YRu4B4 (I41/acd, #142); GGA-PBEsol; T_c (μ* = 0.10) 8.7 K; T_c (μ* = 0.16) 4.4 K
Ca2Ni12As7 (P-6, #174); GGA-PBEsol; T_c (μ* = 0.10) 0.87 K; T_c (μ* = 0.16) 0.16 K